Calculated properties

Calculations on BiSnPt2HfSc [P-4m2, tetragonal] with r2SCAN yield a theoretical density of 11.83 g/cc, an energy above the convex hull of competing phases of 11 meV per atom and a cohesive energy of 5.61 eV atom⁻¹. As measured, BeO (P63mc) has a density of 3000 kg/m³ (300 K) and a cohesive energy of 280.55 kcal/mol, or 6.0829 eV per atom (single crystal, atomization enthalpy at 298.15 K). Calculations on wurtzite BeO [P6_3mc, hexagonal] with r2SCAN yield a theoretical density of 3.03 g/cc and a cohesive energy of 6.30 eV atom⁻¹. Calculations on Y3O4F [C2/c, monoclinic] with r2SCAN yield a theoretical density of 4.95 g/cc, an energy above the convex hull of competing phases of 164 meV per atom and a cohesive energy of 6.91 eV atom⁻¹. Calculations on SnSiAs2 [P2/m, monoclinic] with r2SCAN yield a theoretical density of 3.26 g/cc, an energy above the convex hull of competing phases of 64 meV per atom and a cohesive energy of 3.44 eV atom⁻¹. With r2SCAN, we obtain for MgGeTeO6 [P4_2nm, tetragonal] a theoretical density of 5.75 g/cc and a cohesive energy of 4.55 eV atom⁻¹. Calculations on GaIn8Ag3 [P422, tetragonal] with r2SCAN yield a theoretical density of 8.01 g/cc, an energy above the convex hull of competing phases of 33 meV per atom, a cohesive energy of 2.57 eV atom⁻¹ and a DOS at E_F of 0.38 per eV per atom. With r2SCAN, we obtain for LaBa4O5 [I4, tetragonal] a theoretical density of 6.29 g/cc, an energy above the convex hull of competing phases of 28 meV per atom, a cohesive energy of 5.46 eV atom⁻¹ and a DOS at E_F of 0.21 per eV per atom. With r²SCAN+rVV10, we obtain for BiAlMgTe [R3m, rhombohedral] a theoretical density of 4.94 g/cc and a cohesive energy of 3.11 eV atom⁻¹. Calculations on PbAu2P2 [Cmcm, orthorhombic] with r²SCAN+rVV10 yield a theoretical density of 10.57 g/cc, an energy above the convex hull of competing phases of -39 meV per atom, a cohesive energy of 3.72 eV atom⁻¹ and a DOS at E_F of 0.34 per eV per atom. With r2SCAN, we obtain for Ge2As2S7 [Pc, monoclinic] a theoretical density of 2.60 g/cc, an energy above the convex hull of competing phases of 37 meV per atom and a cohesive energy of 3.37 eV atom⁻¹. Calculations on GaMg6Ge2 [P-62m, hexagonal] with r2SCAN yield a theoretical density of 3.34 g/cc, an energy above the convex hull of competing phases of 81 meV per atom, a cohesive energy of 2.52 eV atom⁻¹ and a DOS at E_F of 0.21 per eV per atom. Calculations on Mg2HfB6 [Cmmm] with PBEsol yield a theoretical density of 5.64 g/cc and a DOS at E_F of 0.18 per eV per atom. Calculations on ZnLiGe [Pnma, orthorhombic] (NSP calculation) with r2SCAN yield a theoretical density of 4.86 g/cc, a cohesive energy of 2.52 eV atom⁻¹ and a DOS at E_F of 0.235 per eV per atom. With r2SCAN, we obtain for GdLaO3 [Pnma, orthorhombic] a theoretical density of 7.24 g/cc and a cohesive energy of 6.96 eV atom⁻¹. In experiments on HgO (Pnma), the density is 11.14 g/cm³ (montroydite, orthorhombic). With r²SCAN+D4, we obtain for montroydite (HgO) [Pnma, orthorhombic] a theoretical density of 10.99 g/cc and an energy above the convex hull of competing phases of -409 meV per atom. With r²SCAN+U, we obtain for WNi3O6 [R3, rhombohedral] a theoretical density of 7.33 g/cc and an energy above the convex hull of competing phases of 56 meV per atom.